Calculated properties

AM05 run on WNi2 (P6/mmm) finished: theoretical VBM–CBM gap = 0.00 eV
PBE0 run on Ga₂S₂Te (No. 109) finished: theoretical VBM–CBM gap = 3.73 eV
r²SCAN+SOC run on NaCaLaF₆ (No. 143) finished: theoretical VBM–CBM gap = 7.40 eV
r2SCAN meta-GGA run on Y3Fe2Cd (P4/mmm), on the lattice of Y3Fe2Zn (remark: doubtful: it relaxed to a cell whose proportions differ from the given one's by over 8%) finished: theoretical VBM–CBM gap = 0.00 eV